## ScFeGa5 (space group P4/mmm)
DFT (r2SCAN) results
magnetic moment: 0.00 μB per atom

## KBa₂Pt₈ (space group P3m1)
DFT (r2SCAN) results
density: 14.05 g/cm³
energy above competing phases: 89 meV/atom
cohesive energy: 5.12 eV/atom
states at Fermi level: 0.50 per eV per atom

## YAl₃C₃ (space group Pnma)
DFT (r2SCAN) results
shear modulus: 144 GPa
Young's modulus: 336 GPa

## Rh₅Ge₃ (space group P3̄m1)
DFT (r2SCAN) results
bulk modulus: 157 GPa

## CaHfZr₂C₂N₂ (space group R3m)
DFT (r2SCAN) results
bulk modulus: 202 GPa

## Mo₉S₂₆ (space group Cm)
r2SCAN+rVV10 results
volume: 23.2 Å³ per atom

## Cs₂LiAlCl₆ (space group Fm3̄m)
DFT (r2SCAN) results
volume: 25.7 Å³ per atom

## YTa₃O₉ (space group P2₁/m)
G0W0@r2SCAN (with r2SCAN's spin-orbit coupling added) results
calculated least direct gap by G0W0 with spin-orbit coupling: 5.37 eV
calculated excess of the least direct gap over the band gap by G0W0 with spin-orbit coupling: 0.13 eV

## La₃Ni₂Si₂ (space group Immm)
DFT (r2SCAN) results
volume: 23.1 Å³ per atom

## ErCu₂Al₃ (space group P6/mmm)
DFT (r2SCAN) results
formation energy: -0.47 eV per atom

## Mg₂ZnO₃ (space group I4/mmm)
hybrid DFT (HSE06) results
calculated band gap: 4.31 eV

## USc₆C₆ (space group R3̄), helium interstitial
DFT (r2SCAN) results
binding energy of one added He atom: -0.41 eV
volume that one added He atom takes up: 1.4 Å³
change of the cell's net moment with one He atom added: 0.00 μB

## Ti₄Ta₂Sn₃C₄ (space group R3m)
DFT (r2SCAN) results
volume: 14.5 Å³ per atom

## RuTa₄N₃(202̄3) (space group P6̄m2)
DFT (r2SCAN) results
surface energy: 2.85 J/m²

## Hg₂Au₂O₇ (space group Fd3̄m)
DFT (r2SCAN) results
volume: 12.6 Å³ per atom

## Al₂Te₃ (space group I4̄2d)
DFT (r2SCAN) results
formation energy: -0.49 eV per atom
experiment: Al2Te3 (phase not stated): formation enthalpy = -78 kcal/mol (298 K, combustion microbomb calorimetry)

## Nb₂N₃(0 0 1) (space group P4̄m2)
the study of adsorption in HSE06+D4 (starting from r2SCAN's structures) results
adsorption energy of H by HSE06+D4: -1.35 eV

## Ag₄Hg₄V₃O₁₂(PO₄) (space group C2)
DFT (r2SCAN) results
magnetic moment: 0.00 μB per atom

## Hg₅Ta₂Te₂S₂(0001) (space group P3̄m1)
DFT (r2SCAN) results
surface energy: 0.05 J/m²

## InGaAs₂ (space group Pca2₁)
r2SCAN+rVV10 results
volume: 25.2 Å³ per atom

## Li₅Bi₄S₉(3 1 0) (space group I4/mmm)
r2SCAN+rVV10 results
work function: 5.13 eV

## SnGeSiO₆ (space group P4₂nm)
a calculation of effective masses (r2SCAN on HSE06's structure, without spin-orbit coupling) results
density-of-states mass of the electrons: 0.30 mₑ
density-of-states mass of the holes: 1.46 mₑ
mean hole mass: 1.49 mₑ
electrons' least distance to the next band, among the states near their edge: 2.20 eV
electron mass in the lightest direction: 0.27 mₑ
electron mass in the heaviest direction: 0.33 mₑ

## Ba₂LuHfHO₅ (space group Cmcm)
DD-RSH-CAM with spin-orbit coupling results
calculated excess of the least direct gap over the band gap by DD-RSH-CAM: 0.00 eV

## V₃WRe₅Al(1 0 0) (space group I4/mmm)
DFT (r2SCAN) results
work function: 4.94 eV

## Y₂NiRhBi₂(1 1 0) (space group P4̄m2), without spin polarization
DFT (r2SCAN) results
surface energy: 1.09 J/m²

## Ba3Sr3Be2O8 (space group C2)
DFT (r2SCAN) results
density: 5.30 g/cm³
energy above competing phases: 23 meV/atom
cohesive energy: 5.50 eV/atom

## Ta₄Mo₃Os(1 1 1) (space group Pmmm)
DFT (r2SCAN) results
surface energy: 3.27 J/m²

## ZnWN2 (space group R3m), (11-20) surface
DFT (r2SCAN) results
work function: 4.19 eV

## CuMg₁₂BS₁₄ (space group P1)
r2SCANh results
density: 2.27 g/cm³
energy above competing phases: 78 meV/atom

## TiRu4Ga5 (space group P-3m1), (0001) surface
RPBE results
adsorption energy of H by RPBE: -0.52 eV

## LiBa₂₄N₈F₂₃ (space group Cm)
r2SCANh results
remark: the magnetic order is undecided
largest atomic moment: 0.04 μB
magnetisation: 0.02 T

## Mn3Nb8O16 (space group Pmna)
DFT (r2SCAN) results
largest atomic moment: 4.10 μB
magnetisation: 0.48 T
size of the spin polarisation at Fermi level: 63 %
lead of parallel spins over the best other order: 7.1 meV per magnetic atom